## rhombohedral Rb$_{2}$CaHf$_{3}$O$_{8}$ (R3m)
DFT-r2SCAN results
per-atom electron population of the occupied Rb(4p) states: 6.0
rubidium 4p band centre (filled states only, valence band top at zero): -9.20 eV
per-atom electron population of the occupied Hf(5d) states: 1.7
hafnium 5d band centre (filled states only, valence band top at zero): -2.55 eV
per-atom electron population of the occupied O(2p) states: 5.1
oxygen 2p band centre (filled states only, valence band top at zero): -1.54 eV